TaN (space group P-6m2), interstitial He, most stable site, He next to 3 N and 6 Ta; r2SCAN meta-GGA; Bader charge of He: -0.16 e; Bader volume of He: 3.0 Å³
gas-phase reaction Ga(NEtMe)3 → GaH(NEtMe)2 + MeN=CHMe; r2SCAN-D4//PBE0-D3(BJ) (remark: not checked against measurements); activation enthalpy at 298 K (one step): 142.6 kJ/mol